1. bond-breaking step RuO3* → RuO2* + O* on nitrogen-precovered ruthenium (0001), 5.9 N nm⁻², A = 1.02 nm²: optB88-vdW//rev-vdW-DF2 (remark: this method puts whole depositions too far uphill) reaction energy (each species adsorbed separately) -0.38 eV
2. reaction CH3C(O)CHCCH2* + O* → CH3C(O)CHCCH* + OH* on the Mo(321) surface: r2SCAN+rVV10//rev-vdW-DF2 (remark: not checked against measurements) reaction energy (each species adsorbed separately) -0.14 eV
3. pristine W(110), reaction Ru(EtCp)(NC4H4) → Ru(EtCp)* + NC4H4* (Ru(EtCp)(NC4H4) = (ethylcyclopentadienyl)(pyrrolyl)ruthenium), supercell area of 1.13 nm²: rev-vdW-DF2//r2SCAN+rVV10 (remark: not checked against measurements) reaction energy (from the separated reactants to the adsorbed products, with the surface annealed) -4.63 eV
4. NH3* + F* → NH2* + HF* on Si-terminated CoSi2(111): rev-vdW-DF2 (remark: not checked against measurements) reaction energy (each species adsorbed separately) 0.87 eV
5. elementary step NO* → N* + O* over the silicon-terminated (10-11) facet of hexagonal MoSi2: rev-vdW-DF2 (remark: not checked against measurements) reaction energy (each species adsorbed separately) -2.39 eV
6. a-SiO2 with a surface OH coverage of 4.1 per nm², reaction O-[C3H9Si]* + MoF6 → O-MoF5* + [C3H9Si]F at a full inhibitor layer of (dimethylamino)trimethylsilane (bound by SiMe3(NMe2) + H* → SiC3H9* + C2H7N; 2.8 per nm²), less one molecule per cell,, supercell area of 1.45 nm²: r2SCAN+rVV10 (remark: not checked against measurements; one patch of a glass that a learned potential made; the separated products may be too high; the slab has a lower form) reaction energy (from the separated reactants to the separated products) -0.16 eV
7. reaction CH2CHC* + O* → CHCHC* + OH* on the Rh(111) surface: r2SCAN+rVV10//rev-vdW-DF2 (remark: not checked against measurements; the slab's lower magnetic state isn't used) reaction energy (each species adsorbed separately) 0.20 eV
8. reaction Ti(N(CH3)2)2(Cp)* → Ti(N(CH3)2)2* + (Cp)* on Si-terminated C49-TiSi2(021) (axes a < c < b): rev-vdW-DF2 (remark: this method puts whole depositions too far uphill) reaction energy (each species adsorbed separately) 0.28 eV
9. splitting of chemisorbed AlH(CH3)2F into adsorbed Al(CH3)2F and a hydrogen adatom on Al-terminated Al3Ta(110): r2SCAN+rVV10//rev-vdW-DF2 (remark: this method puts whole depositions too far uphill) reaction energy (each species adsorbed separately) 0.11 eV
10. reaction CH2NC(CH3)NC* + O* → CHNC(CH3)NC* + OH* on the Co(0001) surface: r2SCAN+rVV10//rev-vdW-DF2 (remark: not checked against measurements) reaction energy (each species adsorbed separately) 0.14 eV
11. amorphous WO3 with 4.1 OH per nm² (a model of tungsten's native oxide), reaction O-H* + Hf(NMe2)4 → O-Hf(NMe2)3* + HNMe2 (Hf(NMe2)4 = tetrakis(dimethylamido)hafnium) at a full inhibitor layer of trimethoxy(propyl)silane (bound by Si(nPr)(OMe)3 + H* → SiC5H13O2* + CH4O; 2.0 per nm²), 1.46 nm² cell: r2SCAN+rVV10 (remark: not checked against measurements; one patch of a glass that a learned potential made) reaction energy (from the separated reactants to the separated products) -0.81 eV
12. Cu2O(100) with 5.6 bridging OH/nm² (model of native copper oxide), reaction [C5H7O2]* + Ru(tmm)(CO)3 → [C5H7O2]Ru(tmm)(CO)2* + CO (Ru(tmm)(CO)3 = tricarbonyl(trimethylenemethane)ruthenium) at a full inhibitor layer of acetylacetone (enol) (bound by Hacac + OH* → C5H7O2* + H2O; 2.8 per nm²), supercell area of 1.43 nm²: r2SCAN+rVV10 (remark: not checked against measurements; the separated products may be too high) reaction energy (from the separated reactants to the separated products) 1.22 eV
13. surface reaction MoO2Cl(ads) → MoOCl(ads) + O(ads) on the Mo/N-terminated (001) plane of β-Mo2N: RPBE//rev-vdW-DF2 (remark: this method puts whole depositions too far uphill) reaction energy (each species adsorbed separately) 0.40 eV
14. a-SiBCN (8 at.% H, Si28B24N54C8H10 supercell), reaction B-N + H2O → B-OH + H-N of one molecule with one B-N bond, minimum over the sampled bonds of this type: r2SCAN on r2SCAN+rVV10 geometries (remark: the same calculation in r2SCAN+rVV10 missed its lab check on reaction energies; the glass is a bond-switching model; this glass's gap and easiest reactions may be those of defects) reaction energy (from the free gas and the empty glass, negative if favourable) -2.10 eV
15. fluorinated monoclinic HfO2(001), with 7.6 bridging F per nm², etch step *HfF2 + HF(g) → *HfF2-F + H (on 1 O) (HF splitting its H-F bond), cell area 1.06 nm²: ωB97M-V//r2SCAN+rVV10 (remark: not checked against measurements; the surface is metastable, as it has a lower form) reaction energy (from the separated reactants to the product) -1.66 eV